Computed values

## orthorhombic InPt₂Zn (space group Pmm2)
SevenNet-0 (machine-learned potential) results
formation energy: -0.45 eV/atom

## orthorhombic SnPb₄Te₅ (space group Immm)
r2SCAN+rVV10 results
remark: doubtful: it includes the strain energy of another functional's geometry
formation energy: -0.45 eV/atom

## triclinic Bi₂ZnMg₂CaN₆ (space group P1)
PET-OMAD-S (machine-learned potential) results
formation energy: -0.07 eV/atom

## tetragonal Sc₂MgSiN₄ (space group I4̄2m)
r2SCAN+D3(BJ)-ATM results
formation energy: -1.56 eV/atom

## AuIn2Sn (space group I-4m2)
DFT-HSE06 results
remark: doubtful: it includes the strain energy of another functional's geometry
formation energy: 0.05 eV/atom

## CdHg3ZnSTe4 (space group Cm)
DFT-r2SCAN results
formation energy: -0.37 eV/atom

## orthorhombic NbHfSi (space group Ima2)
revTPSS results
formation energy: -0.77 eV/atom

## CdSnPAs (space group I212121)
PET-MAD-S 1.6+D3(BJ) (machine-learned potential) results
formation energy: -0.18 eV/atom

## Zn4SSeTe2 (space group R3m)
PET-OMat-S (machine-learned potential) results
formation energy: -0.57 eV/atom

## cubic NiScAs (space group F4̄3m)
DFT-PBEsol results
formation energy: -1.03 eV/atom

## tetragonal BeBa₃N₂S (space group P4/mmm)
MACE-MPA-0 (machine-learned potential) results
formation energy: -0.94 eV/atom

## Co2Al2SiGe (space group Imma)
SevenNet-l3i5 (machine-learned potential) results
formation energy: -0.45 eV/atom

## tetragonal AuNi₂W (space group P4/mmm)
MACE-MPA-0 (machine-learned potential) results
formation energy: 0.03 eV/atom

## hexagonal AlCuNiTi (space group P6₃mc)
rVV10 results
formation energy: -0.40 eV/atom

## tetragonal MnCaSrSeO₆ (space group I4̄)
DFT-PBEsol results
remark: not the ground state
formation energy: -1.98 eV/atom

## orthorhombic ordered CdS₀.₅Se₀.₂₅Te₀.₂₅ (space group Amm2)
DFT-HSE06 results
formation energy: -0.70 eV/atom